Computed values

* tetragonal La₂Pd₄Zn₃In (space group No. 115), neutral La-on-Pd antisite defect (site 2 of 3), relative to the pure elements, supercell of 30 atoms: DFT-PBEsol (remark: doubtful: the cell's symmetry or starting geometry may have kept it from a lower structure) defect formation energy 1.87 eV
* tetragonal Ba₂Ag₃ZnAl₄ (space group No. 115), neutral vacant Ba site, relative to the pure elements, supercell of 40 atoms: DFT-HSE06 (remark: doubtful: it includes the strain energy of another functional's geometry) defect formation energy 2.91 eV
* L21 Ni₂CuSb, neutral vacant Ni site, relative to the pure elements, supercell of 32 atoms: DFT-PBEsol defect formation energy 0.08 eV
* tetragonal MgRhCo₂C (space group No. 123), neutral Mg-on-Rh antisite defect, relative to the pure elements, supercell of 30 atoms: PET-OMat-S (machine-learned potential) defect formation energy 0.84 eV